First-principles data

Crystal & Case & Method & Remark & Isotropic hyperfine parameter for ⁶⁹Ga [MHz] & Principal ⁶⁹Ga hyperfine coupling constant of smallest magnitude [MHz] & Principal ⁶⁹Ga hyperfine coupling constant of intermediate magnitude [MHz] & ⁶⁹Ga hyperfine principal value (largest in magnitude) [MHz] \\
\hline
low-density a-InGaZnO4 model with ρ = 5.24 g·cm⁻³ & Ga atom (neighbours O at 1.82, 1.87, 1.89 and 1.90 Å; nearest metal Zn at 2.88 Å; 5.29 Å from the defect) at an O vacancy holding one H (charge 0; as H on metal; the missing O was bonded to 2 Ga and 2 Zn; nearest metals Ga at 1.7 Å, Zn at 2.5 Å, Ga at 2.9 Å, In at 3.3 Å and Zn at 3.5 Å) & LAK on r²SCAN geometries & not checked against measurements; a learned potential made the glass; the isotropic part lacks core polarization; this form is never the stable one in HSE06 & 45.4 & 42.6 & 43.4 & 50.3 \\
amorphous Ga2O3 & Ga atom (neighbours O at 1.91, 1.91, 1.91 and 1.92 Å; nearest metal Ga at 2.90 Å; 1.66 Å from the defect) at an O vacancy (charge +1; the missing O was bonded to 3 Ga; nearest metals Ga at 1.7 Å, Ga at 2.0 Å, Ga at 2.3 Å, Ga at 3.3 Å and Ga at 3.3 Å) & LAK on r²SCAN geometries & not checked against measurements; a learned potential made the glass; the isotropic part lacks core polarization; this form is never the stable one in HSE06 & 624 & 586 & 590 & 697 \\
amorphous In-Ga-Zn-O (In:Ga:Zn = 3:2:1) & Ga atom (neighbours O at 1.85, 1.86 and 1.90 Å; nearest metal Ga at 3.03 Å; 2.02 Å from the defect) with the most spin in its sphere at an O vacancy holding two H (charge +1; as H2; the missing O was bonded to 2 In, 1 Ga and 1 Zn; nearest metals Ga at 2.0 Å, Zn at 2.6 Å, In at 2.8 Å, In at 3.1 Å and In at 3.6 Å) & DFT-r2SCAN & not checked against measurements; a learned potential made the glass; it may ionize in a larger cell; this method's Ga and In couplings were 30 to 70% too small in two measured radicals; the isotropic part lacks core polarization; this form is never the stable one in HSE06 & 2702 & 2627 & 2631 & 2848 \\
amorphous In-Ga-Zn-O (In:Ga:Zn = 1:3:6) & Ga atom (neighbours O at 1.84, 1.86 and 1.86 Å; nearest metal Ga at 2.61 Å; 3.25 Å from the defect) with the most spin in its sphere at an O vacancy holding one H (charge 0; as H on metal; the missing O was bonded to 1 Ga and 3 Zn; nearest metals Zn at 1.5 Å, Ga at 2.1 Å, Zn at 2.6 Å, Zn at 3.1 Å and Ga at 3.2 Å) & DFT-r2SCAN & not checked against measurements; a learned potential made the glass; this method's Ga and In couplings were 30 to 70% too small in two measured radicals; the isotropic part lacks core polarization; this form is never the stable one in HSE06 & 1009 & 942 & 948 & 1137 \\